First-principles data

δ′-Ti₂N (space group I4₁/amd, no. 141) by GGA-PBE => density of states within about 0.2 eV of the Fermi level 0.426 states/eV per atom
Si8GeC5Sn2 (space group Cm) by GGA-PBE => volume 15.7 Å³ per atom
rock-salt AgCl (space group Fm-3m), (110) surface, 21.2 Å film by r²SCAN => surface energy 0.41 J/m²
Cu₂Ca₃O₄Cl₂(101) (space group I4/mmm, no. 139), 11.4 Å film by GGA-PBE => density of states within about 0.2 eV of the Fermi level 0.210 states/eV per atom
Co3Pd4 (space group C2/m), (100) surface, 10.5 Å film by EAM (force field) => surface energy 1.84 J/m²
GeSe₂ (space group P3̄m1, no. 164), Cr dopant on a Ge site (CrGe), 1 in 9 by DFT-LDA => net spin moment of the cell 0.000 μB, largest spin moment on one atom 0.000 μB
TiZrN(100) (space group Cmmm, no. 65), 3.5 Å film by GGA-PBEsol => work function 3.83 eV
TiO₂ (space group I4/m, no. 87), Nb dopant on a Ti site (NbTi), 1 in 12 by AM05 => calculated widest gap near the Fermi level 1.563 eV, calculated gap between filled and empty levels 0.000 eV; vs measured: TiO2 (TiO2(B)): band gap 3.0 eV (n-type)
PtCu₄Ca (space group P6̄m2, no. 187) by PET-OMAD-S (machine-learned potential) => bulk modulus 114 GPa
TiZrN₂ (space group P4/mmm, no. 123), O dopant on a N site (ON) (next to 2 Ti and 4 Zr), 1 in 16 by GGA-PBE => lattice constant a 3.147 Å, lattice constant c 4.451 Å, mean distance from the doped site to its 6 nearest neighbours 2.312 Å, change in volume per atom 0.199 %
Pb₂Mg₂SSe₃ (space group P1, no. 1), neutral S-site vacancy (VS) (next to 2 Mg and 4 Pb), 32-atom cell, from the pure elements by PET-OMat-S (machine-learned potential) => formation energy 2.47 eV
Li₂HOI(001) (space group Pnma, no. 62), 13.2 Å film by HSE => calculated band gap 4.77 eV